RuBr(H2O)5⁺ (aq), octahedral, singlet; B3LYP-D4/C-PCM with 12 explicit outer waters; mean bond length from Ru to Br 2.599 Å; mean bond length from Ru to water 2.158 Å; number of hydrogen bonds donated to the outer waters 10; number of hydrogen bonds accepted from the outer waters 7